{"formula": "SiClF3 adsorbed on the Ni/Si-terminated NiSi(111) surface", "xc": "r²SCAN+rVV10//rev-vdW-DF2", "remark": "the same calculation in rev-vdW-DF2 missed its lab check", "adsorption energy (negative if bound) [eV]": -0.32, "formation energy (against HF(g), SiH4(g), HCl(g) and H2(g)) [eV]": -5.30}
{"formula": "acetone adsorbed on hydroxylated anatase TiO2(001), with 4.7 terminal OH per nm²", "case": "coverage 0.78 per nm², intact", "xc": "rev-vdW-DF2//r²SCAN+rVV10", "remark": "not checked against measurements; the real surface's reconstruction is left out; at best metastable, as a reacted form is lower in r2SCAN+rVV10", "adsorption energy (negative if bound) [eV]": -0.71}
{"formula": "SiHMe3 adsorbed on bare Si0.5Ge0.5(100), with buckled dimers (p(2×2))", "case": "coverage 0.82 per nm², intact", "xc": "HSE06-D3//r²SCAN+rVV10", "remark": "the same calculation in r2SCAN+rVV10 missed its lab check; one random arrangement of the alloy", "adsorption energy (negative if bound) [eV]": -1.00}
{"formula": "HCN adsorbed on Si-terminated C49-TiSi2(021) (axes a < c < b)", "xc": "rev-vdW-DF2", "remark": "this method missed its lab check", "adsorption energy (negative if bound) [eV]": -1.96, "formation energy (against CH4(g), NH3(g) and H2(g)) [eV]": 1.25}
{"formula": "Ta(NtBu)(NEt2)3 adsorbed on amorphous InGaZnO4 with 6.9 OH per nm²", "case": "coverage 0.43 per nm², intact", "xc": "ωB97M-V//r²SCAN+rVV10", "remark": "not checked against measurements; one small patch, and a learned potential made the glass; the surface is metastable, as it has a lower form; a bond of the surface opens", "adsorption energy (negative if bound) [eV]": -1.79}
{"formula": "CH3I adsorbed on Si-terminated IrSi(011) (axes b < a < c)", "xc": "RPBE//rev-vdW-DF2", "remark": "the same calculation in rev-vdW-DF2 missed its lab check", "adsorption energy (negative if bound) [eV]": 0.02, "formation energy (against CH4(g), HI(g) and H2(g)) [eV]": 0.76}
{"formula": "Cl adatom on clean Ni(111)", "case": "coverage 1.20 per nm²", "xc": "rev-vdW-DF2", "remark": "the same calculation in r2SCAN+rVV10 missed its lab check", "adsorption energy (negative if bound) [eV]": -3.66, "adsorption energy (against half a free Cl2 molecule) [eV]": -2.24}
{"formula": "BCl3_ads on molybdenum (321)", "xc": "r²SCAN+rVV10//rev-vdW-DF2", "remark": "the same calculation in rev-vdW-DF2 missed its lab check; some starts fell apart, so it may be short-lived", "adsorption energy (negative if bound) [eV]": -2.66, "formation energy (against HCl(g), BH3(g) and H2(g)) [eV]": -5.07}